{"compound": "C vacancy close to the SiO2/4H-SiC interface, SiO2 covering both polar faces of the 4H-SiC", "system": "1.3 Å into the 4H-SiC from interface 1, the Si face, (0001), of 4H-SiC against SiO2, at a site bonded to 4 Si, Fermi level at the VBM of 4H-SiC, against graphite", "method": "r2SCAN", "remark": "one site in one model; the defect moves or rebonds away from this site; not checked against measurements", "formation energy of the defect with charge q = +2 [eV]": 2.33, "formation energy of the defect with charge q = +1 [eV]": 3.38}